Calculated properties

Cs2TlSb(100) surface [Imm2], 9.2 Å film
functional: HLE16
electron affinity: 1.24 eV

CoAg2Cu [Pmm2]
functional: r2SCAN meta-GGA
remark: doubtful: the cells may be in different spin or electronic states, so their differences needn't come from the stated change
lattice constant a: 2.690 Å
cell parameter along the b axis: 4.521 Å
lattice parameter c: 4.789 Å

Cr3HfTi2N6 [P3m1]
functional: r2SCAN+rVV10
density of states within about 0.4 eV of the Fermi energy: 0.276 states/eV per atom
spin polarisation near the Fermi level: -7.27 %
maximum local spin moment: 2.536 μ_B

In2Al3PAs4 [I-4m2], neutral antisite indium on the aluminum sublattice (next to 4 As), 30-atom cell
functional: r2SCANh
computed maximum gap around the Fermi energy: 1.800 eV
computed energy of the lowest unoccupied state relative to the highest occupied state: 1.800 eV

MgCo3Al2 [P4/mmm]
functional: r2SCAN meta-GGA
density of states within about 0.2 eV of the Fermi energy: 0.309 states/eV per atom

SnGe5Si8 [R3m], neutral silicon-site vacancy (site 8 of 8), 42-atom cell
functional: r2SCAN meta-GGA
remark: doubtful: a label or description may not fit the structure that was computed
density of states within about 0.4 eV of the Fermi energy: 0.139 states/eV per atom

Ca2Pt4SnSi3 [P-4m2], neutral silicon-site vacancy (5-fold site), 30-atom cell, from the pure elements
functional: DFT (PBEsol)
defect formation enthalpy ΔHf: 2.53 eV

TlHgCl3(010) surface [Pnma], 6.4 Å film
functional: HSE06 hybrid DFT
remark: doubtful: it includes the strain energy of another functional's geometry
E_surf: 0.04 J m⁻²

La2Pt2SbP [P3m1], (11-20) surface, 8.8 Å film
functional: r2SCAN meta-GGA
computed band gap: 0.23 eV

Mn3N [P-6m2]
functional: PET-OMat-S (machine-learned potential)
average volume per atom: 9.3 Å³ per atom

Hf2Zr2Al3 [P6/mmm], substitutional niobium impurity at the zirconium site, 1 in 12
functional: r2SCAN meta-GGA
density of states within about 0.4 eV of the Fermi energy: 0.525 states/eV per atom

K5H4F [Immm]
functional: DFT (PBEsol)
directionally averaged hole effective mass (harmonic mean): 1.556 m_e
arithmetic mean of the Voigt and Reuss shear moduli: 12.33 GPa
Hill-averaged Young's modulus: 29.89 GPa
polycrystalline Poisson's ratio ν (Hill average): 0.212
speed of sound (longitudinal, polycrystalline): 4.431 km/s

TiV2Mo [F-43m], (110) surface, 6.5 Å film
functional: r2SCAN meta-GGA
⟨dNN⟩: 2.575 Å
film thickness measured between the outermost atomic centers: 4.356 Å
minimum nearest-neighbour distance: 2.474 Å

Cs2PdSe2 [Immm]
functional: PBEsol+DMFT
largest long-lived d-shell local moment in the paramagnetic state: 0.000 μ_B
maximum short-time (τ = 0) d-shell moment: 0.770 μ_B

KRuO3 [R-3m]
functional: HSE06 hybrid DFT
computed band gap: 0.00 eV

L12 Fe3Ga(311) surface, 6.5 Å film
functional: DFT (PBEsol)
E_surf: 2.55 J m⁻²

In6GaAs3Sb4 [Cm]
functional: PET-MAD-S 1.6+D3(BJ) (machine-learned potential)
arithmetic mean of the Voigt and Reuss shear moduli: 23.59 GPa
Hill-averaged Young's modulus: 61.07 GPa
polycrystalline Poisson's ratio ν (Hill average): 0.294
empirically estimated Vickers hardness: 3.562 GPa
speed of sound (longitudinal, polycrystalline): 3.766 km/s
transverse sound velocity vt of the polycrystalline aggregate: 2.033 km/s

CoPt2Cu(11-20) surface [R3m], 4.0 Å film
functional: DFT (PBEsol)
electron work function: 5.08 eV

Na2TlPS4 [I-42m], neutral P-on-Na antisite, 32-atom cell, from the pure elements
functional: mBEEF
remark: doubtful: it includes the strain energy of another functional's geometry
defect formation enthalpy ΔHf: 5.09 eV

Sn3Si5C4Ge4 [Cm]
functional: DFT (PBEsol)
density of states within about 0.4 eV of the Fermi energy: 0.104 states/eV per atom
excess enthalpy over a mechanical mixture of Pmc21 Si2CGe and Pmc21 Sn2CGe: -30.46 meV per atom

InBiTe2 [R3m]
functional: TASK
remark: doubtful
average electron effective mass: 0.25 m_e

Ca2Zn3GaGe4 [P-4m2], neutral zinc-site vacancy (5-fold site), 30-atom cell
functional: optPBE-vdW
density of states within about 0.4 eV of the Fermi energy: 0.288 states/eV per atom

Ca2Cu4ZnGa3 [P-4m2], neutral antisite copper on the gallium sublattice (5-fold site), 30-atom cell
functional: HSE06 hybrid DFT
density of states within about 0.4 eV of the Fermi energy: 0.383 states/eV per atom

Pt2Al3 [P-3m1], substitutional iron impurity at the aluminum site (6-fold site), 1 in 18
functional: HISS
density of states within about 0.4 eV of the Fermi energy: 0.177 states/eV per atom
spin polarisation near the Fermi level: -6.57 %
net magnetic moment of the simulation cell (spin only): 3.696 μ_B
maximum local spin moment: 3.519 μ_B